Calculations on a (100) slab of Si3GeSn2 in I-4m2 (8.3 Å film with H-terminated surfaces) with DFT-PBE yield an EA of 3.61 eV.
Calculations on a (111)-oriented film of LiZn (thickness ~14 Å, Mg replacing the outermost Li atoms) with DFT-PBE yield an average nearest-neighbor distance ⟨d_NN⟩ of 2.633 Å, a vertical height h between the lowest and highest atoms of 13.49 Å and a nearest-neighbor distance between a substituted site and the rest of the film of 2.743 Å.
With HSE06@PBE, we obtain for a (0001) slab of GaAlO3 in R-3 (film thickness 8.9 Å) an EA of 2.65 eV.
Calculations on a (11-20) slab of wurtzite AlN in P63mc (film thickness 4.7 Å) with HSE06@PBE yield a calculated bandgap energy of 3.24 eV. As measured, bulk AlN (hexagonal, P63mc) has a band gap of 5.9 eV (293 K).